{"formula": "MgCuP", "sg": "F-43m", "xc": "PBEsol", "remark": "doubtful", "ε_s": 18.4}
{"formula": "Y4Si3GeO14", "sg": "Pm", "xc": "PBEsol", "ε_s": 10.1}
{"formula": "Ag2Al2Se2TeS", "sg": "P1", "xc": "r²SCAN", "ε_s": 8.8}
{"formula": "SrSiO3", "sg": "P212121", "case": "on the lattice of BaSiO3", "xc": "PBEsol", "ε_s": 8.9, "experiment": "unstrained SrSiO3 (C2/c): static permittivity = 7 (approximate value)"}
{"formula": "CsRbAl2S4", "sg": "C2", "case": "-3% uniaxial strain along [010], other dimensions held", "xc": "r²SCAN", "ε_s": 7.1}
{"formula": "BaSrH3Br", "sg": "C2/m", "xc": "PBEsol", "ε_s": 11.4}
{"formula": "NaRhS2", "sg": "P-3m1", "xc": "PBEsol", "remark": "doubtful", "ε_s": 13.9}
{"formula": "Rb2K2Sr3CaBi4", "sg": "Fmm2", "case": "on the lattice of Rb2K2Sr3CaSb4", "xc": "r²SCAN", "ε_s": 12.6}
{"formula": "CsKAg2O4", "sg": "C2", "case": "-3% biaxial strain in the (001) plane, other dimensions held", "xc": "PBEsol", "ε_s": 6.6}
{"formula": "Rb2AuH5", "sg": "I4mm", "xc": "PBEsol", "ε_s": 6.3}
{"formula": "Mg2Cd3S5", "sg": "R-3m", "case": "+2% biaxial strain in the (10-10) plane", "xc": "r²SCAN", "ε_s": 27.3}
{"formula": "Ba3MoO6", "sg": "C2/m", "case": "-0.75% biaxial strain in the (001) plane", "xc": "PBEsol", "ε_s": 37.5}
{"formula": "Mg2CdSe2Te", "sg": "Cmc21", "case": "-3% uniaxial strain along [100]", "xc": "r²SCAN", "ε_s": 7.9}
{"formula": "ScCuSe2", "sg": "P-421m", "xc": "r2SCAN+D3(BJ)", "remark": "doubtful", "ε_s": 21.4}
{"formula": "CsC", "sg": "P-62m", "xc": "PBEsol", "ε_s": 10.6}
{"formula": "alpha-Bi2O3", "sg": "P21/c", "case": "+0.8% biaxial strain in the (001) plane", "xc": "PBEsol", "ε_s": 34.4, "experiment": "unstrained Bi2O3 (P21/c): static permittivity = 18.2 (298 K, at 2 MHz)"}
{"formula": "In2Te5", "sg": "I4/m", "xc": "r²SCAN", "ε_s": 20.8}
{"formula": "Sb2Ge2O7", "sg": "C2/m", "case": "at 12 GPa", "xc": "r²SCAN", "ε_s": 35.5}
{"formula": "FrCs3Cl4", "sg": "Cmmm", "xc": "N12", "ε_s": 6.2}
{"formula": "AgZn3InS5", "sg": "P1", "case": "at 2 GPa", "xc": "r²SCAN", "ε_s": 8.6}
{"formula": "KAlSbH", "sg": "R3m", "case": "+2% biaxial strain in the (0001) plane, other dimensions held", "xc": "PBEsol", "ε_s": 10.8}
{"formula": "Lu2OSeF2", "sg": "R-3m", "case": "+2% biaxial strain in the (11-20) plane", "xc": "PBEsol", "ε_s": 17.1}
{"formula": "BeZnHgTe3", "sg": "Cc", "xc": "PBEsol", "remark": "doubtful", "ε_s": 13.8}
{"formula": "Al7PAs6", "sg": "R3m", "xc": "PBEsol", "ε_s": 11.4}